formula & symmetry & case & method & result \\
\hline
As1 Fe1 Ni2 O6 & No. 146 & - & MACE-MPA-0 (machine-learned potential) & lowest zone-centre optic mode frequency (negative when imaginary) 162.4 1/cm \\
ordered Sn0.5Ge0.5Se & - & free-standing 2D crystal & GGA-PBEsol & lowest zone-centre optic mode frequency (negative when imaginary) 58.46 1/cm \\
TiO2-II & Pbcn & - & r²SCAN & lowest zone-centre optic mode frequency (negative when imaginary) 154.7 1/cm \\
RhCuAl & P3m1 & at 9 GPa & r²SCAN & lowest zone-centre optic mode frequency (negative when imaginary) 108.8 1/cm \\
ZnIn2Se4 & I-4 & - & PBE+D4 & lowest zone-centre optic mode frequency (negative when imaginary) 66.15 1/cm \\
LiCrRu2 & Fm-3m & -1% biaxial strain in the (001) plane & PET-MAD-S 1.6 (machine-learned potential) & lowest zone-centre optic mode frequency (negative when imaginary) 153.6 1/cm \\
Nb2CN & R-3m & +1.6% uniaxial strain along [0001] & GGA-PBE & lowest zone-centre optic mode frequency (negative when imaginary) 155.5 1/cm \\
Si1 Ta1 & No. 194 & at 1.5 GPa & r²SCAN & lowest zone-centre optic mode frequency (negative when imaginary) 72.03 1/cm \\
Cl1 K3 Mo2 O7 & No. 194 & - & GGA-PBEsol & lowest zone-centre optic mode frequency (negative when imaginary) 16.57 1/cm; orientationally averaged electronic relative permittivity εr,∞ 2.973; directionally averaged long-wavelength refractive index 1.724; birefringence (ne − no) 0.054 \\
C1 Si1 & No. 38 & +1% biaxial strain in the (001) plane & GGA-PBEsol & lowest zone-centre optic mode frequency (negative when imaginary) 178.8 1/cm \\
Cr1 I3 & - & free-standing 2D crystal & DFT-LDA & lowest zone-centre optic mode frequency (negative when imaginary) 50.11 1/cm \\
ordered Mg0.75Cd0.25 & No. 221 & - & RPBE & lowest zone-centre optic mode frequency (negative when imaginary) 137.2 1/cm \\
L10 TiGa & - & - & GGA-PBEsol & lowest zone-centre optic mode frequency (negative when imaginary) 199.7 1/cm \\
ordered In2S1.5Se1.5 & No. 10 & - & SevenNet-0+D3(BJ) (machine-learned potential) & lowest zone-centre optic mode frequency (negative when imaginary) -71.86 1/cm \\
As2 Ga6 P1 Sb3 & No. 156 & - & PET-OMat-S (machine-learned potential) & lowest zone-centre optic mode frequency (negative when imaginary) 31.59 1/cm \\
ordered In0.75Ga0.25Se & No. 156 & - & MACE-MPA-0+D3(BJ) (machine-learned potential) & lowest zone-centre optic mode frequency (negative when imaginary) 18.73 1/cm \\
Ni1 Rb2 Te2 & No. 71 & - & AM05 & lowest zone-centre optic mode frequency (negative when imaginary) 41.20 1/cm \\
Ga1 S1 & - & free-standing 2D crystal, +2.4% biaxial strain in its plane & GGA-PBE & lowest zone-centre optic mode frequency (negative when imaginary) 67.65 1/cm \\
ordered In0.4Ga0.6N & No. 160 & - & GFN1-xTB (tight binding) & lowest zone-centre optic mode frequency (negative when imaginary) 48.34 1/cm \\
Ca1 Co2 Hf1 O6 & No. 155 & - & MACE-MPA-0 (machine-learned potential) & lowest zone-centre optic mode frequency (negative when imaginary) -223.3 1/cm \\
ordered In0.5Ga0.5Sb & No. 156 & - & GGA-PBE & lowest zone-centre optic mode frequency (negative when imaginary) 29.82 1/cm \\
AgAsBr4 & C2/m & - & MACE-MPA-0+D3(BJ) (machine-learned potential) & lowest zone-centre optic mode frequency (negative when imaginary) -65.58 1/cm \\
Na1 O3 Ta1 & No. 38 & - & GGA-PBE & lowest zone-centre optic mode frequency (negative when imaginary) 26.07 1/cm; orientationally averaged electronic relative permittivity εr,∞ 5.086; directionally averaged long-wavelength refractive index 2.255 \\
Al2 Ba1 O6 Ti1 & No. 155 & - & SevenNet-l3i5 (machine-learned potential) & lowest zone-centre optic mode frequency (negative when imaginary) -305.1 1/cm \\